Computed values

GGA-PBEsol gives BaY2Se3 (P-3m1) (chemically ordered, P-3m1) (remark: doubtful) an energy per atom referenced to the C2/m atomic arrangement of 20.17 meV atom⁻¹.
GGA-PBEsol gives Co8InSiAl6 (Fmmm) (FM state) a DOS within ~0.4 eV of EF of 0.576 states/eV per atom, a degree of spin polarisation around EF of 11.13 % and a largest single-site spin moment (m_max) of 0.236 Bohr magnetons.
PBEsol+D3(BJ)-ATM gives Hf3B2N (P-3m1) (fixed Hf3C2N cell) a calculated band gap of 0.00 eV.
HSE gives NaFeH3 (P63/mmc) (+−+− spin arrangement) a total magnetic moment per atom of 0.00 Bohr magnetons per atom.
GFN1-xTB (tight binding) gives 3R-niobium(IV) sulfide (R3m) (remark: doubtful: it relaxed to a cell whose proportions differ from the given one's by over 8%) an atomic volume of 15.9 Å³ per atom.
MACE-MPA-0 (machine-learned potential) predicts that RuCu4Al5 (C2/m) has an atomic volume of 14.3 Å³ per atom.
HSE06+D3 predicts that C22H18B2 (P21/c) (under an applied pressure of 2 GPa) has a calculated direct band gap of 2.920 eV and a directional harmonic mean hole mass ⟨1/mh*⟩⁻¹ of 2.405 mₑ.
SevenNet-l3i5 (machine-learned potential) predicts that Cr2BiTe6 (P-31m) (remark: doubtful: it relaxed to a cell whose proportions differ from the given one's by over 8%) has an atomic volume of 30.3 Å³ per atom.
r²SCAN gives TlNa2Bi (Pmmn) a formation energy of -0.39 eV atom⁻¹.
r²SCAN gives FeTlAl (I4mm) (remark: doubtful) an atomic volume of 17.9 Å³ per atom.
HSE gives MgCdZn2S4 (I-42m) (+0.75% biaxial strain in the (001) plane) an a-axis length of 5.617 angstrom, a unit cell dimension c of 11.18 angstrom, a crystal density of 3.727 g/cc, a mean distance to the closest neighbouring atom of 2.401 angstrom, a minimum first-shell distance around S of 2.373 angstrom and a maximum first-shell bond length around sulfur of 2.535 angstrom.
PET-OMAD-S (machine-learned potential) predicts that Li2HgGeS3Se (Cm) has a bulk modulus B of 40 GPa.
r²SCAN gives Pt3Co3Ni4 (P3m1) a DOS within ~0.2 eV of EF of 0.952 states/eV per atom, a degree of spin polarisation around EF of -66.84 % and a largest single-site spin moment (m_max) of 1.967 Bohr magnetons.
SevenNet-l3i5 (machine-learned potential) gives HfAu2 (I4/mmm) a lowest optical phonon frequency at Γ (imaginary shown as negative) of 85.05 cm⁻¹.
N12 predicts that Hf3VFe4 (P4/mmm) has an atomic volume of 14.0 Å³ per atom.
DFT-LDA gives rhombohedral potassium metaniobate (under +1.5% shear between [11-20] and [1-100]) an elastic strain energy of 0.763 meV atom⁻¹ and a τ of 1.264 GPa.
rVV10 predicts that hexagonal Sb2Te has an atomic volume of 33.9 Å³ per atom.
HSE gives SnW3Se5Te3 (P3m1) (remark: doubtful: it includes the strain energy of another functional's geometry) a formation energy of -0.04 eV atom⁻¹.
GGA-PBEsol gives K2AgCl (Cmcm) a formation energy of -0.89 eV atom⁻¹.
WC gives Cu3Sn2Sb (P4/mmm) a calculated band gap of 0.00 eV.
r²SCAN predicts that Sc5RhZn4 (P4/mmm) has a formation energy of -0.55 eV atom⁻¹.
r²SCAN predicts that Ag2SnSe3 (Cmc21) has a maximum first-shell bond length around silver of 2.696 angstrom.
MACE-MPA-0 (machine-learned potential) gives Cu5Co6Ga (Cmmm) an atomic volume of 11.6 Å³ per atom.
GGA-PBEsol predicts that a freestanding sheet of InGa2TeSe2 (in-plane uniaxial ε = +1%, ⊥ shortest lattice translation) (remark: doubtful) has a conduction band minimum below the vacuum level of 4.03 eV.
PBEsol+SOC predicts that Ga3Al3P4Sb2 (P3m1) has an elastic stiffness coefficient c44 of 33.69 GPa, a Poisson's ratio (Voigt–Reuss–Hill average) of 0.270, a calculated Vickers hardness (empirical relation) of 5.653 GPa, a polycrystalline P-wave velocity of 5.475 km/s, an isotropic aggregate VS of 3.076 km/s and a θD^el of 358.3 K.
HSEsol predicts that WMo2Ni (R-3m) has a DOS within ~0.2 eV of EF of 0.656 states/eV per atom and a mean Fermi velocity ⟨vF⟩ of 5.528 10⁵ m/s.
r²SCAN gives Ru2N (I41/amd) an atomic volume of 11.3 Å³ per atom.
TPSS predicts that KBaHgBi (F-43m) has a directional harmonic mean hole mass ⟨1/mh*⟩⁻¹ of 0.450 mₑ.
r²SCAN gives Cu2InAlSe4 (Aem2) an energy per atom referenced to the I-42m atomic arrangement of 34.19 meV atom⁻¹.
DFT-LDA gives VCoGe (P4/nmm) a formation energy of -0.14 eV atom⁻¹.
r²SCAN predicts that Ca2In (Cmcm) has a formation energy of -0.36 eV atom⁻¹.
GGA-PBEsol gives NaBaHfNbO6 (F-43m) an average electron effective mass of 0.49 mₑ.